First-principles data

1. Tl2Co(SO4)2·6H2O [P21/c]: r2SCAN+U calculated minimum direct band gap 3.98 eV, calculated energy gap including spin-orbit interaction 3.97 eV
2. Sc6GeAs2Te3 [C2/m]: r2SCAN interband imaginary permittivity ε″ at 3 eV 10, interband imaginary permittivity ε″ at 5 eV 8.8
3. K3(CO3)2 [Pnnm]: r2SCAN formation energy from the elements -1.7 eV per atom
4. Mg3HfCo8 [R3m]: r2SCAN calculated band gap 0.0 eV
5. FrRbAu2 [Amm2]: r2SCAN shifted to the HSE06 gap static refractive index n(0) 3.53, electronic dielectric constant 12.5, refractive index at 589 nm 2.55, Δn(λ → ∞) 1.176, birefringence at 589 nm 0.298, direct-transition absorption onset at α = 1 × 10⁴ cm⁻¹ 0.24 eV
6. K2BaRuO4 [I-4m2]: r2SCAN average volume per atom 17 Å³ per atom
7. BaAlSn3 [Cmcm]: r2SCAN Ba 5d projected DOS at the Fermi level (states/eV per Ba atom) 0.25, Al 3p projected DOS at the Fermi level (states/eV per Al atom) 0.14, Sn 5s projected DOS at the Fermi level (states/eV per Sn atom) 0.072, Sn 5p projected DOS at the Fermi level (states/eV per Sn atom) 0.33
8. monoclinic palladium diselenide: r2SCAN band-gap shift per unit pressure -31.2 meV/GPa, calculated band gap volume deformation potential 1.53 eV, calculated direct-gap volume deformation potential aV 4.79 eV, modulus of hydrostatic compression 49.0 GPa
9. CsCdMn2Br8 [P-3]: HSE06 calculated band gap 0.0 eV
10. CaCu2Al9 [I41/amd]: r2SCAN shortest Cu–Al bond length 2.57 Å, shortest Ca–Al bond length 3.32 Å
11. Y4RuZn3 [P4/mmm]: r2SCAN bare conduction-electron plasma energy Ep 4.03 eV, lowest unscreened intraband plasma energy over electric-field directions 3.60 eV, lowest plasmon energy 12.78 eV, localised surface plasmon Q factor (−ε1/ε2) for 633 nm light 0.02, opaque-surface solar absorptance α_sol 46 %, VLT (10 nm film) 30 %
12. Ag3Fe2Br8 [C2/m]: r2SCAN+U+rVV10 hull distance 58 meV per atom, density 5.06 g/cm3